First-principles data

Compound; Case; Theory; Remark; log10 rate constant (cm3 molecule-1 s-1, 100 °C, high-P limit); log10 rate constant (cm3 molecule-1 s-1, 200 °C, high-P limit); log10 rate constant (cm3 molecule-1 s-1, 300 °C, high-P limit); log10 rate constant (cm3 molecule-1 s-1, 400 °C, high-P limit)
the gas-phase abstraction Rh(Me-amd)(CO)2 + OH → Rh(CH3NC(CH2)NCH3)(CO)2 + H2O; Me-amd: N,N'-dimethylacetamidinate; transition-state theory with Eckart tunneling on ωB97M-V//ωB97X-D3(BJ); "not checked against measurements; overstated, as the saddle lies below the reactants"; -11.1; -11.8; -12.3; -12.5